DFT results

We ran DFT (PBEsol) on CsRbHfBr4I2 (Cm) and found that its K0 is 10 GPa.
We ran HSE06 hybrid DFT on B1 SrO (+1.6% biaxial strain in the (001) plane, other dimensions held) and found that its calculated minimum direct energy gap is 4.883 eV. Experimentally, unstrained SrO (NaCl structure, Fm-3m) has a smallest direct gap of 5.79 eV (2 K, at X).
When Pt2Mo-type MoNi2 is calculated with DFT (PBEsol), the transverse sound velocity vt of the polycrystalline aggregate is 3.256 km/s and the Debye temperature ΘD from the average sound velocity is 475.7 K.
When Cs3La3TeS5 (Cm) is calculated with vdW-DF (remark: doubtful), the hole effective mass mh* harmonically averaged over directions is 1.473 m₀.
We ran PET-MAD-S 1.6+D3(BJ) (machine-learned potential) on CdZn3Hg2S5Se (Cm) (+3.6% biaxial strain in the (001) plane) and found that its E_strain is 19.50 meV/atom and its avg. in-plane stress (+ = tension) is 3.774 GPa.
When RbCdGaBr6 (P312) is calculated with PET-OMAD-S (machine-learned potential), the formation energy is -1.13 eV/atom.
When ScPdZn (Cmcm) is calculated with HSE12, the D(E) averaged from about 0.2 eV below to about 0.2 eV above EF is 0.404 states/eV per atom.
When Zr3PbO8 (P-43m) is calculated with r2SCAN meta-GGA, the hole effective mass mh* harmonically averaged over directions is 1.470 m₀.